First-principles data

r2SCAN+rVV10 predicts that LiIrS₂ in #166 has a magnetic moment of 0.00 μB/atom.

r2SCAN+rVV10 predicts that Ba₂BeSi₃ in #44 has a formation energy of -0.43 eV/atom.

r2SCAN predicts that NaReO4 in I41/a has a hole mass in the heaviest direction of 6.60 mₑ, a holes' distance to the next band at their edge of 0.00 eV, an electrons' least distance to the next band, among the states near their edge of 0.25 eV, a holes' least distance to the next band, among the states near their edge of 0.00 eV, a distance from the electrons' edge to the other spin's of 0.00 eV and a distance from the holes' edge to the other spin's of 0.00 eV.

r2SCAN predicts that cubic K₃Bi has a magnetic moment of 0.00 μB/atom.

optB86b-vdW gives Ba₂OBr₂ in #164 a computed band gap of 3.04 eV.

r2SCAN with independent particles and HSE06's gap, where absorption reaches 1 per μm predicts that Na₆Te₅ in #166 (gap: HSE06, wavelength: 589, thickness: 500) (remark: 0.76 eV above the gap) has a photon energy at which absorption reaches 1 per μm of 1.37 eV.

HSE06 predicts that PbO in #129 has an electronic permittivity of 4.89, a lowest optical vibration at Γ of 81 cm⁻¹ and a highest vibration at Γ, with the longitudinal shift of 500 cm⁻¹.

r2SCAN predicts that ThOs₂SiC in #63 has a width of the hyperbolic range of photon energy of 0.00 eV, a chroma C* of 2, a lightness L* of 73, a redness a* of 2, a yellowness b* of 0.00 and a least plasma energy over polarisations of 1.91 eV.

r2SCAN+rVV10 gives Na₂Li₃Hg₃ in #193 a density of 6.30 g/cm³, an energy above competing phases of 104 meV/atom, a cohesive energy of 1.35 eV/atom and a states at Fermi level of 0.41 per eV per atom.

PBEsol predicts that ScZrP2 in R-3m has a phonon-limited resistivity at 300 K along the best direction of 17.70 μΩ cm, a ratio of the highest to the lowest resistivity by direction of 1.07, a phonon-limited resistivity at 77 K by Ziman's formula of 2.05 μΩ cm, a rise of the phonon-limited resistivity with temperature at 300 K of 0.39 % per K, a Drude lifetime of the electrons at 300 K of 9.7 fs and a plasma energy in PBEsol of 5.29 eV.

PBE gives VFeP in #216 a density of 6.01 g/cm³, an energy above competing phases of 118 meV/atom and a cohesive energy of 5.31 eV/atom.

r2SCAN+rVV10, from the optical spectrum predicts that BaMgSnBi in #139 has a plasma energy of the free electrons of 3.92 eV.

r2SCAN+rVV10 predicts that CsHgScS₃ in #11 has a magnetic moment of 0.00 μB/atom.

r2SCAN gives Lu6(BO3)4(CO3)2(C2O4) in P21/c an electronic permittivity of 2.93, a lowest optical vibration at Γ of 39 cm⁻¹ and a highest vibration at Γ, with the longitudinal shift of 1738 cm⁻¹.

r2SCAN+rVV10 gives CsScO₂ in #122 a formation energy of -2.98 eV/atom.

r2SCAN+D4 predicts that Sb3AsO2S4 in P21 (remark: or more) has an electron mass in the heaviest direction of 50 mₑ.